Relaxed structures from a DFT study of HfCp2Me2 adsorbed on bare α-MoO3(010)

They can include metastable forms and reference structures, such as a clean host or a free molecule. Learned potentials proposed many of the starting structures, and made any amorphous part.

A slab (C12H16HfMo18O54), relaxed in r2SCAN+rVV10 with the first 27 atoms held:
101
Lattice="11.0355 0 0 0 11.7096 0 0 0 27" pbc="T T F"
O 2.753 3.767 5
O 6.432 3.767 5
O 10.111 3.767 5
O 2.753 7.671 5
O 6.432 7.671 5
O 10.111 7.671 5
O 2.753 11.574 5
O 6.432 11.574 5
O 10.111 11.574 5
Mo 2.754 3.602 6.657
Mo 6.432 3.602 6.657
Mo 10.111 3.602 6.657
Mo 2.754 7.505 6.657
Mo 6.432 7.505 6.657
Mo 10.111 7.505 6.657
Mo 2.754 11.409 6.657
Mo 6.432 11.409 6.657
Mo 10.111 11.409 6.657
O 2.754 1.868 6.876
O 6.432 1.868 6.876
O 10.111 1.868 6.876
O 2.754 5.771 6.876
O 6.432 5.771 6.876
O 10.111 5.771 6.876
O 2.754 9.674 6.876
O 6.432 9.674 6.876
O 10.111 9.674 6.876
O 0.913 3.872 7.192
O 4.59 3.899 7.18
O 8.277 3.89 7.187
O 0.912 7.821 7.182
O 4.588 7.804 7.181
O 8.271 7.802 7.187
O 4.579 11.695 7.159
O 8.292 11.691 7.164
O 0.916 0.022 7.346
O 6.447 0.024 8.952
O 2.715 3.877 9.008
O 6.426 3.932 9.024
O 10.16 3.875 9.038
O 6.416 7.791 9.004
O 10.102 7.836 9.007
O 2.748 7.856 9.001
O 2.788 11.675 9.038
O 10.099 11.661 9.041
O 0.919 5.964 9.189
O 4.582 2.041 9.29
O 8.288 2.025 9.325
O 8.306 5.872 9.338
O 4.545 5.895 9.366
O 0.895 9.811 9.415
O 4.614 9.825 9.381
O 8.253 9.8 9.407
Mo 0.926 0.185 9.494
Mo 4.632 0.273 9.542
Mo 0.923 4.25 9.549
Mo 0.9 8.029 9.542
Mo 8.275 0.238 9.557
Mo 4.592 4.13 9.571
Mo 8.271 4.106 9.576
Mo 8.248 8.021 9.564
Mo 4.587 8.056 9.571
O 0.926 1.895 9.736
H 2.612 10.145 10.959
O 4.759 0.2 11.209
O 8.237 0.154 11.229
O 4.584 3.972 11.234
O 8.253 3.984 11.242
O 0.951 4.29 11.219
O 0.904 7.804 11.204
O 8.219 7.832 11.224
O 4.562 7.915 11.237
O 1.054 11.439 11.511
H 10.301 2.148 11.561
C 2.201 10.606 11.851
H 9.886 9.327 11.952
H 2.965 11.215 12.325
H 1.88 9.805 12.516
C 10.537 2.103 12.612
H 1.692 2.522 12.671
C 9.978 9.583 12.993
C 0.776 2.303 13.197
H 8.218 10.894 13.319
H 8.568 1.617 13.499
C 9.619 1.814 13.638
H 0.76 8.471 13.625
Hf 0.198 11.645 13.563
C 9.103 10.426 13.715
C 10.994 9.148 13.873
H 2.837 0.408 14.462
C 0.637 2.162 14.592
H 2.473 10.411 14.759
C 2.064 11.424 14.812
C 10.325 1.837 14.868
C 9.585 10.511 15.045
C 10.754 9.728 15.139
H 1.426 2.26 15.318
H 9.902 1.674 15.847
H 9.127 11.068 15.848
H 1.907 11.645 15.873
H 0.327 9.595 16.02
